DFT results

crystal	space group	case	theory	result
CrB-type YGe	Cmcm	-1.6% biaxial strain in the (001) plane	DFT-LDA	N(E) within ~0.2 eV of E_F 0.515 states/eV per atom; mean magnitude of the group velocity on the Fermi surface 4.440 10⁵ m/s; strain energy 7.447 meV/atom; ⟨σ_∥⟩ (tension positive) -3.341 GPa
CrGe4	Im-3m	-	DFT-LDA	N(E) within ~0.2 eV of E_F 0.611 states/eV per atom; near-E_F spin polarization 22.94 %; largest local spin magnetic moment μ_spin 1.522 Bohr magnetons
B2 FeSi	-	+3% (001) biaxial strain	DFT-LDA	N(E) within ~0.2 eV of E_F 0.430 states/eV per atom; strain energy 29.67 meV/atom; ⟨σ_∥⟩ (tension positive) 15.15 GPa
AuCCuSc₂	P4/mmm, #123	at a pressure of 4 GPa	r2SCAN+rVV10	N(E) within ~0.2 eV of E_F 0.486 states/eV per atom
C54 Si₂Ti	Fddd, #70	+1.6% (100) biaxial strain	r2SCAN+rVV10	N(E) within ~0.2 eV of E_F 0.356 states/eV per atom; strain energy 7.926 meV/atom; ⟨σ_∥⟩ (tension positive) 5.776 GPa
MgYCuZn	F-43m	on the lattice of MgScCuZn	r2SCAN meta-GGA	N(E) within ~0.2 eV of E_F 0.427 states/eV per atom; mean magnitude of the group velocity on the Fermi surface 5.770 10⁵ m/s
Ag₃Pt	P4/mmm, #123	-	r2SCAN meta-GGA	N(E) within ~0.2 eV of E_F 0.340 states/eV per atom; mean magnitude of the group velocity on the Fermi surface 9.229 10⁵ m/s; ħω_p (directional average) 7.261 eV; bare in-plane plasma frequency ω_p,ab 7.615 eV; c-axis Drude plasma frequency 6.494 eV; direction-averaged ρλ 9.652 10⁻¹⁶ Ω m²
AsCa₄Ge	P4/mmm, #123	fixed Ca₄SnAs cell	optB88-vdW	N(E) within ~0.2 eV of E_F 0.498 states/eV per atom
Ge₂Si₄TaTi₂	C222, #21	-	HSE06 hybrid DFT	N(E) within ~0.2 eV of E_F 0.234 states/eV per atom
MoN₄NbTi₂	P6̄m2, #187	-	rev-vdW-DF2	N(E) within ~0.2 eV of E_F 0.659 states/eV per atom
AgAl₄	R3̄m, #166	-	DFT-LDA	N(E) within ~0.2 eV of E_F 0.309 states/eV per atom
C₄MoTi₂W	P2/m, #10	-	HSE06 hybrid DFT	N(E) within ~0.2 eV of E_F 0.241 states/eV per atom
Ni₂Ti₃W	P4/mmm, #123	fixed Ti₃WIr₂ cell	WC	N(E) within ~0.2 eV of E_F 1.214 states/eV per atom
Hf3TaPd2	P4mm	-	r2SCAN+rVV10	N(E) within ~0.2 eV of E_F 0.605 states/eV per atom
AsCu₂LaP	I4mm, #107	-	DFT-LDA	N(E) within ~0.2 eV of E_F 0.332 states/eV per atom
Ga₂PbSe₂Sn	Cm, #8	fixed Ga₂SnGeSe₂ cell	r2SCAN+rVV10	N(E) within ~0.2 eV of E_F 0.284 states/eV per atom